Computed values

At the r²SCAN with HSE06 band edges level, platinum on the aluminum site in Ga3AlP4 in P-43m, cubic (an ordered alloy, in the growth that favours it most, with chemical potentials relative to the elements of -1.29 eV for Pt and -0.95 eV for Al) (remark: a lower state may be missing; not checked against measurements) shows an E_f(q = 0, EF = E_VBM) of 2.78 eV, an E_f(q = -1, EF = E_VBM) of 3.76 eV and a midgap formation energy of 2.61 eV.
At the r²SCAN on HSE06 geometries level, a pair made of boron on the gallium site and beryllium on the gallium site in wurtzite GaN in P63mc, hexagonal (charge 0, spin 1/2, about Cs symmetry, nucleus: N with 1 B at 1.60 Å and 2 Ga at 2.01 Å, with the most spin) shows a CQ(¹⁴N) of 3.70 MHz and a Voronoi atomic spin population ρ of 0.780 electrons.
According to r²SCAN on HSE06 geometries, a pair made of scandium on the zirconium site and scandium on the zirconium site in monoclinic ZrO2 in P21/c, monoclinic (charge -1, spin 1/2, about C1 symmetry, nucleus: O with 2 Zr at 2.04 to 2.13 Å and 1 Sc at 2.06 Å, 2.84 Å from the atom with the most spin) (remark: this charge is never the stable one) has an e²qQ/h for ¹⁷O of -1.11 MHz and a Voronoi atomic spin population ρ of 0.050 electrons.
According to PBEsol on HSE06 geometries, a pair made of a gallium-on-arsenic antisite defect and a hydrogen interstitial defect in zinc blende GaAs in F-43m, cubic (charge 0, spin 1/2, about Cs symmetry, nucleus: Ga with 3 As at 2.43 to 2.45 Å, 1 Ga at 2.57 Å and 1 H at 2.74 Å, 2.57 Å from the atom with the most spin) (remark: the isotropic part lacks core polarization) has a Fermi contact term for ⁶⁹Ga of 254 MHz and an axial hyperfine coupling constant b of ⁶⁹Ga (with A∥ = a + 2b) of 48.1 MHz.
According to r²SCAN with a full core hole, an O atom (neighbours Ga at 1.85 Å (which has 4 O), Zn at 2.02 Å (4 O), Ga at 2.15 Å (6 O), In at 2.17 Å (5 O); 3.77 Å from the defect) at an O vacancy (charge +2; the missing O was bonded to 1 In, 2 Ga and 1 Zn; nearest metals In at 2.0 Å, Ga at 2.0 Å, Zn at 2.2 Å, Ga at 2.4 Å and Ga at 3.4 Å) in amorphous In-Ga-Zn oxide (In:Ga:Zn = 2:3:1) (1 eV broadening, energy scale calibrated to ZnO's measured peak) (remark: not checked against measurements; a learned potential made the glass; includes a lasting rearrangement of the glass) has a σ_peak of the O K-edge absorption (single peak) of 1.44 Mb.
At the r²SCAN on r²SCAN+rVV10 geometries level, an F atom (bonded to Mo; F-Mo 1.84 Å) of intact adsorbed MoF6 on clean monoclinic HfO2(001) slab (coverage 0.95 per nm²) (remark: the surface is metastable, as it has a lower form; partly dissociated, with a bond stretched by over 18%; at best metastable, as a reacted form is lower; a bond of the surface opens; less sure, as electrons probably drifted into a level that the hole pulls down) shows a QTAIM charge of F in the presence of the core hole, including the hole's charge of 0.06 e and a ΔN_Bader of the adsorbate (core-hole state minus ground state, overestimates charge transfer) of 0.39.
According to LAK on r²SCAN geometries, Si3Ge (space group P-4m2) in which Te replaces 1.04% of the Si atoms (3.8×10²⁰ cm⁻³) (ordered alloy, periodic array of neutral dopants, site beside 2 Si and 2 Ge, at the undoped r2SCAN lattice, site symmetry mm2, no spin-orbit coupling) (remark: not checked against measurements; another form is close in energy, and other methods may prefer it; its carriers are neither clearly free nor bound) has an electron–dopant scattering potential (rms matrix element × cell volume) for states 0.57 Å⁻¹ apart and 0.21 eV from the band edge of 23 eV Å³.
At the harmonic transition-state theory on rev-vdW-DF2 level, the loss of one O atom from adsorbed MoOCl4 to the Mo(110) surface, leaving MoCl4* and O*, at a CO precoverage of 10.7 per nm² (1.12 nm² cell) (remark: this method missed its lab check on clean surfaces' barriers; the layer rearranges into a higher form than its reference, and a lower one may exist; any barrier to entering the layer is left out; only an estimate, as no saddle converged) shows a log10 γ (reaction probability per gas-phase collision with the surface, no blocking by the layer, 300 °C) of -3.9.
At the r²SCAN+rVV10//rev-vdW-DF2 level, adsorbed SiHOC(CH3)(CHC(CH3)(O)) on Ir(100) (remark: the same calculation in rev-vdW-DF2 missed its lab check) shows a formation energy relative to CH4(g), H2O(g), SiH4(g) and H2(g) of 1.25 eV.
At the r²SCAN+rVV10 level, the band of the antisymmetric deformation of CH3 bonded to C (2 modes per cell) at the reacting site after the step O-H* + SiMe3(OEt) → O-SiMe2(OEt)* + CH4 on α-cristobalite SiO2(101) with 4.9 single silanols per nm² (1.6 nm² cell) (remark: not checked against measurements; the product may have lower forms) shows an infrared intensity I⊥ (per cell, field perpendicular to the surface plane) of 2.7 km/mol.
According to r2SCAN meta-GGA, vanadium (V, which isn't a vacancy) on Sn's site in rutile SnO2 in P42/mnm (net spin 0 μB at charge +1 and 1 μB at charge 0) (remark: such values missed their lab check) has an E(q = +1, Req of q = 0) − E(q = +1, Req of q = +1) of 0.72 eV, a Huang–Rhys factor S for relaxation in charge state +1 from the geometry of charge state 0 of 14, an effective phonon frequency ħΩ for charge state +1 in the +1/0 configuration coordinate diagram of 43 meV, an E(q = 0, Req of q = +1) − E(q = 0, Req of q = 0) of 0.75 eV, a Huang–Rhys factor S for relaxation in charge state 0 from the geometry of charge state +1 of 14 and an effective phonon frequency ħΩ for charge state 0 in the +1/0 configuration coordinate diagram of 43 meV.
At the BEEF-vdW on rev-vdW-DF2 geometries level, an ordered monolayer of the phosphonic acid C4H11O3P (R-PO(OH)2 → RPO3H* + H*, R = butyl, H* on a surface anion) on uncovered (110) surface of GeO2 with the rutile structure (remark: not checked against measurements; sensitive to the slab's thickness; a small difference, which magnifies errors; at one density or more, a proton has passed between the heads, so the equation gives their average form) shows a differential reaction energy per molecule from 2.80 to 3.74 molecules/nm² (negative = favorable) of -0.9 eV.
According to r²SCAN + T-matrix and Boltzmann transport, interstitial Al in zinc-blende GaSb in F-43m (charge +1, no free-carrier scattering) (remark: this method missed its lab check on dopants that give free carriers; the defect's scattering is probably a little low) has a n_defect for a 10% reduction in κL at 300 K of 9.2e+18 per cm³ and a n_defect for a 50% reduction in κL at 300 K of 1.5e+20 per cm³.
According to HSE06 ΔSCF on r²SCAN+rVV10 geometries, a surface Mg atom (bonded to 5 O, and to N of the adsorbate; 0.1 Å above the adsorbate-free surface's top heavy atom; Mg-O 2.07 to 2.22 Å, Mg-adsorbate N 2.18 Å; one of 2 alike) beside intact adsorbed W(NtBu)2(NMe2)2 on bare MgO(100) (coverage 0.57 per nm²) (remark: its lab check passed, but had no case like this; its calibration, in a metal, may not carry over) has a Mg 2p3/2 binding energy (referenced to the vacuum level of the adsorbate-free surface, calibrated to one measured line) of 53.35 eV.
At the r²SCAN on HSE06 geometries level, a pair made of beryllium on the gallium site and a hydrogen interstitial defect in monoclinic Ga2O3 (charge +1, spin 1/2, on the Ga site with 4 O at a mean 1.84 Å, about C1 symmetry, nucleus: O with 1 Be at 1.73 Å and 2 Ga at 1.93 to 2.11 Å, with the most spin) shows an e²qQ/h for ¹⁷O of -7.90 MHz and a Voronoi atomic spin population ρ of 0.645 electrons.
According to G0W0@ωB97X-D3(BJ)//ωB97X-D3(BJ), gaseous GeCl2(NEtMe) (name: dichloro(ethylmethylamido)germanium) (remark: not checked against measurements) has an EB of occupied level 13 (numbered from the HOMO, degenerate levels grouped) of 13.6 eV, an EB of occupied level 14 (numbered from the HOMO, degenerate levels grouped) of 14.4 eV, an EB of occupied level 15 (numbered from the HOMO, degenerate levels grouped) of 15.5 eV, an EB of occupied level 16 (numbered from the HOMO, degenerate levels grouped) of 15.9 eV, an EB of occupied level 17 (numbered from the HOMO, degenerate levels grouped) of 16.3 eV and an EB of occupied level 18 (numbered from the HOMO, degenerate levels grouped) of 17.8 eV.
According to r²SCAN+rVV10, HfI4 on the fully Si–H terminated Si(111) surface (coverage 0.87 per nm², intact) has a shortest adsorbate-surface I(ads)···H(surf) contact (non-bonded) of 3.26 angstrom and a largest change in Hf-I bond length on adsorption of 0.001 angstrom.
According to r²SCAN+rVV10, layered hexagonal AlN co-doped with 8.33 cat% Ca and 8.33 cat% Zr, held flat (clamped to the wurtzite phase's (0001) plane at 0% biaxial strain, one quasi-random Al40Ca4Zr4N48 cell) has a cell volume divided by the number of cation sites of 20.30 Å^3, a c/a of 1.422 and a (σxx + σyy)/2 with z along the plane normal, tensile positive of -26.8 GPa.
At the r2SCAN meta-GGA level, an O atom (bonded to 2 Ga and 2 Zn; to 2 Ga and 1 Zn without the defect; 2.25 Å from the defect) at an O vacancy holding two H (charge 0; as two H on metals; the missing O was bonded to 1 Ga and 3 Zn; nearest metals Zn at 1.6 Å, Ga at 2.0 Å, Zn at 2.2 Å, Zn at 2.3 Å and Ga at 3.3 Å) in amorphous gallium-zinc oxide (1:5 Ga:Zn) (remark: such values missed their lab check; a learned potential made the glass) shows a ¹⁷O quadrupolar coupling constant C_Q of -4.63 MHz and a ηQ of 0.42.
At the ωB97M-V/SMD//B3LYP-D4 with no outer waters level, the aqueous conversion of [Ce(NO3)(OH)(H2O)6]²⁺ (distorted capped square antiprismatic, singlet, ligand bound by 2 O) to [Ce(NO3)(OH)(H2O)5]²⁺ (square antiprismatic, singlet, ligand bound by 2 O) (balanced by liquid water; ligand, in any protonation state: nitrate) (remark: not checked against measurements) shows a standard Gibbs energy change (ΔG°, 25 °C) of 10.7 kJ/mol.
According to PBEsol on HSE06 geometries, a pair made of aluminum on the hafnium site and nitrogen on the oxygen site in HfZrO4 in Pc, monoclinic (polar orthorhombic phase, Hf and Zr in alternate (001) planes, charge +1, spin 1/2, on the O site with 2 Hf and 1 Zr at a mean 2.11 Å, about C1 symmetry, nucleus: Zr with 7 O at 2.04 to 2.30 Å, 3.08 Å from the atom with the most spin) (remark: the isotropic part lacks core polarization) has an anisotropic component (A∥ − A_iso)/2 of the ⁹¹Zr hyperfine tensor of -3.09 MHz.
According to LAK on r²SCAN geometries, a Zn atom (bonded to 4 O at 1.90 to 2.10 Å) in amorphous In-Ga-Zn oxide (In:Ga:Zn = 1:3:6) (defect-free, quenched sample 8) (remark: such values missed their lab check; a learned potential made the glass) has a zinc-67 quadrupolar coupling C_Q of -20.2 MHz.
At the G0W0@ωB97X-D3(BJ)//ωB97X-D3(BJ) level, gaseous As(vinyl)3 (name: trivinylarsine) shows an EB of occupied level 1 (numbered from the HOMO, degenerate levels grouped) of 8.8 eV, an EB of occupied level 2 (numbered from the HOMO, degenerate levels grouped) of 10.0 eV, an EB of occupied level 3 (numbered from the HOMO, degenerate levels grouped) of 10.7 eV, an EB of occupied level 4 (numbered from the HOMO, degenerate levels grouped) of 11.4 eV, an EB of occupied level 5 (numbered from the HOMO, degenerate levels grouped) of 11.7 eV and an EB of occupied level 6 (numbered from the HOMO, degenerate levels grouped) of 13.8 eV.
According to PBEsol + transition-state theory with r²SCAN vibrations, the Si atom adsorbed on the Mo/Si-terminated C11b-MoSi2(110) surface (ideal cut) (remark: the same calculation in r2SCAN missed its lab check on pure metals' adatoms; this ideal face wouldn't be stable in equilibrium) has a lg D_defect (D in cm²/s, 300 °C, ⊥ [-110]) of -7.7.